crystal & space group & case & functional & remark & result \\
\hline
LuPt2B & P6222 & r2SCAN structure & PBEsol + Boltzmann transport with a constant mean free path & not checked against measurements & transverse orbital magnetoresistance Δρ/ρ (averaged over three axes, with field times mean free path at 100 T nm) 2.7 %; transverse orbital magnetoresistance Δρ/ρ (averaged over three axes, with field times mean free path at 1000 T nm) 100 %; longitudinal orbital magnetoresistance Δρ/ρ (averaged over three axes, with field times mean free path at 100 T nm) 0.95 %; longitudinal orbital magnetoresistance Δρ/ρ (averaged over three axes, with field times mean free path at 1000 T nm) 17 % \\
clean Ag(111) single-crystal surface & - & ordered monolayer of the thiol C18H38S (R-SH → RS* + ½ H2, R = octadecyl), packing density 4.63 molecules/nm², 1 per supercell & optB88-vdW on rev-vdW-DF2 geometries & not checked against measurements; noisy by about 0.05 eV & work function of the uncoated surface 4.79 eV \\
first intermediate in the aqueous cleavage of the Ge-N bond of Ge(OH)3-NHGe(OH)3 (a cluster model of the oxidised surface of a nitride of Ge) by H2O2 (keeping its O-O bond) & - & 3 further explicit waters, etchant at 1 mol/L, associative path; at this point: adduct & ωB97M-V/SMD//B3LYP-D4 & - & Ge-N Wiberg bond order (bond to the leaving group) 0.77; intrinsic atomic orbital charge on the central Ge 1.67 e; intrinsic atomic orbital charge on the leaving N -1.08 e \\
gaseous RuO(N(CH3)2)F3 & - & - & ωB97M-V//ωB97X-D3(BJ) & - & ground-state spin multiplicity 1 \\
gaseous HfCp(OMe)⁺ & - & doublet, cation of: (cyclopentadienyl)(methoxo)hafnium & ωB97X-D3(BJ) & - & shortest Hf-C distance (center to ligand) 2.388 Å; longest Hf-C distance (center to ligand) 2.494 Å; Hf-O distance 1.862 Å; Cp-Hf-O angle 126 degrees \\
a-InGaZnO₄ (low density, 5.53 g/cc) & - & O atom (bonded to 3 Ga; 2.89 Å from the defect) at an O vacancy holding one H (charge +1; as H on metal; the missing O was bonded to 3 In and 1 Ga; nearest metals Ga at 1.9 Å, In at 2.5 Å, In at 2.5 Å, In at 2.6 Å and Ga at 3.3 Å) & HSE06 on r²SCAN geometries & such values missed their lab check; a learned potential made the glass & quadrupole coupling C_Q of ¹⁷O 6.21 MHz \\
polar orthorhombic (Pca21) ZrO₂ with Zn on 3.12% of the cation sites and W on 3.12% of the cation sites & - & stress-free, one Zr₃₀ZnWO₆₄ SQS, monodomain, 1 = long axis, 3 = polarization direction with fluorite as the nonpolar reference & PBEsol & not checked against measurements & elastic constant C11 335 GPa; elastic constant C22 360 GPa; elastic constant C33 352 GPa; elastic constant C23 121 GPa; elastic constant C13 102 GPa; elastic constant C12 132 GPa \\
amorphous In₂O₃ & - & O atom (bonded to 4 In; 3.53 Å from the defect) at interstitial H (charge +1; as a hydroxyl; nearest metals In at 2.5 Å, In at 2.5 Å, In at 2.7 Å, In at 2.8 Å and In at 2.9 Å) & HSE06 on r²SCAN geometries & such values missed their lab check; a learned potential made the glass & quadrupole coupling C_Q of ¹⁷O 1.77 MHz \\
monoclinic ZrO2 & P21/c & interstitial Zr, charge +1, spin 1/2, about C1 symmetry, nucleus: O with 5 Zr at 2.16 to 2.44 Å and 1 O at 2.45 Å, 2.44 Å from the atom with the most spin & r²SCAN on HSE06 geometries & in a test radical the isotropic part was over 25% off the all-electron value & isotropic ¹⁷O hyperfine coupling a -10.8 MHz; axial ¹⁷O hyperfine coupling b (A∥ = a + 2b) -1.04 MHz \\
Al(CH₃)ClI on the mixed aluminum/scandium-terminated Al₃Sc (111) surface & - & - & RPBE//rev-vdW-DF2 & the same calculation in rev-vdW-DF2 missed its lab check; some starts fell apart, so it may be short-lived & adsorption energy (negative if bound) -1.08 eV; formation energy (against Al(s), CH4(g), HCl(g), HI(g) and H2(g)) -2.40 eV \\
bare Ru(0001) & - & reaction Ru(EtCp)2 → C14H17Ru* + H* (by C-H scission; Ru(EtCp)2 = bis(ethylcyclopentadienyl)ruthenium) at a full inhibitor layer of 1,2-ethanedithiol (bound by ethanedithiol → C2H5S2* + ½ H2; 3.2 per nm²), 1.57 nm² cell & r²SCAN+rVV10 & not checked against measurements; other bonds change too; the inhibitors move aside, over an unknown barrier & reaction energy (from the separated reactants to the adsorbed products) 0.15 eV \\
amorphous HfO₂ surface at a coverage of 6.7 OH per nm² & - & C atom (bonded to 2 H, O and C) of intact adsorbed EtOH, coverage = 0.84/nm2 & r²SCAN+rVV10 & one small patch, and a learned potential made the glass & shortest bond length C-H 1.09 Å; longest bond length C-H 1.10 Å; bond length C-O 1.45 Å; bond length C-C 1.51 Å; height above the adsorbate-free surface's top heavy atom -1.1 Å \\
dissociative electron attachment to gas-phase SbH₂(NCO) forming NCO⁻ and SbH₂ & - & - & r²SCAN-D4//ωB97X-D3(BJ) & not checked against measurements & thermochemical threshold energy at 0 K -0.30 eV \\
amorphous In-Ga-Zn oxide (In:Ga:Zn = 4:2:3) & - & O atom (bonded to 2 In and 1 Ga; 3.31 Å from the defect) at an O vacancy holding one H (charge +1; as H on metal; the missing O was bonded to 2 In and 2 Ga; nearest metals Ga at 1.8 Å, Ga at 2.1 Å, In at 2.5 Å, In at 2.5 Å and Zn at 3.2 Å) & r2SCAN & not checked against measurements; a learned potential made the glass; without the cell's charged background, about 0.2 eV higher per unit of positive charge; with the core hole its sign may differ & initial-state O 1s binding-energy shift (relative to its element's mean in the defect-free film) -0.16 eV; initial-state O 1s binding-energy shift (relative to the same atom without the defect) 0.28 eV \\
GeSi3 & P-4m2 & interstitial H, an ordered alloy & HSE06 & - & distance from the H atom to its nearest neighbour, Si (charge +1) 1.60 Å; distance from the H atom to its nearest neighbour, Si (charge -1) 1.67 Å \\
TiN (100), bare & - & reaction imidazole → C3H3N2* + H* (by C-H scission, on the surface's metal atoms), in-plane cell area 1.16 nm², pressure of the gas 10 Pa & transition-state theory on r²SCAN+rVV10 & this method missed its lab check on sticking probabilities; assumes that the H is carried off; its electronic state is in doubt & log10 of the net rate per site in s⁻¹, ignoring competing reactions (150 °C) 1.6; log10 of the net rate per site in s⁻¹, ignoring competing reactions (250 °C) 1.5; log10 of the net rate per site in s⁻¹, ignoring competing reactions (350 °C) 1.3; log10 of the net rate per site in s⁻¹, ignoring competing reactions (450 °C) 1.2 \\
sinoite (Si₂N₂O) & - & lanthanum diffusing interstitially, path: the lowest for long-range travel along one line, charge +3 & PBEsol & not checked against measurements & lowest principal value of the saddle's elastic dipole less the ground state's orientation average (positive if it expands the crystal) -9.4 eV; middle principal value of the saddle's elastic dipole less the ground state's orientation average (positive if it expands the crystal) -1.1 eV; highest principal value of the saddle's elastic dipole less the ground state's orientation average (positive if it expands the crystal) 9.0 eV \\
corundum (Al₂O₃) & - & Cl(O)–v(Al), charge +1, spin 1/2, about C1 symmetry, nucleus: O with 4 Al at 1.87 to 2.00 Å, 2.33 Å from the atom with the most spin & r²SCAN on HSE06 geometries & the ground state is unsure & quadrupole coupling eQVzz/h of ¹⁷O 2.19 MHz; net spin on the atom (in its Voronoi cell) 0.067 electrons \\
the gas-phase dissociation RuF3(NH2)⁻ → RuF3⁻ + NH2 & - & - & ωB97M-V//ωB97X-D3(BJ) & not checked against measurements & dissociation energy at 0 K 2.90 eV \\
gas-phase reaction SiHMe(OEt)2 + HF → SiMeF(OEt)2 + H2 & - & - & transition-state theory on r²SCAN-D4//PBE0-D3(BJ) & not checked against measurements; the barrier from the reactants' complex may be much higher & log10 of the rate per molecule in s⁻¹ under 100 Pa of the co-reactant (200 °C) -6.4; log10 of the rate per molecule in s⁻¹ under 100 Pa of the co-reactant (300 °C) -4.9; log10 of the rate per molecule in s⁻¹ under 100 Pa of the co-reactant (400 °C) -3.8 \\
Ge & Fd-3m, No. 227 & Te_Ge at the (111) CTB, net charge 0 e & PBEsol on rescaled r²SCAN geometries (VASP) & not checked against measurements; the reference site may not be converged; the charge may not stay on the guest; a lower structure may be missing & segregation energy (on the site nearest the fault plane, negative if bound) -0.112 eV; segregation energy (on the lowest site near the fault, negative if bound) -0.195 eV \\
SiH₃SiH adsorbed on Si-terminated t-MoSi₂(112) & - & - & RPBE//rev-vdW-DF2 & the same calculation in rev-vdW-DF2 missed its lab check & formation energy (against SiH4(g) and H2(g)) -0.17 eV \\
Al(CH₃) adsorbed on the Cu (111) facet & - & - & r²SCAN+rVV10//rev-vdW-DF2 & the same calculation in rev-vdW-DF2 missed its lab check & formation energy (against Al(s), CH4(g) and H2(g)) -0.14 eV \\
In-Ga-O in the amorphous phase (In:Ga at. ratio 2:1) & - & O atom (bonded to 3 In and 1 Ga at 1.83 to 2.49 Å), defect-free, melt-quenched sample 1 & HSE06 on r²SCAN geometries & such values missed their lab check; a learned potential made the glass & quadrupole coupling C_Q of ¹⁷O 4.11 MHz \\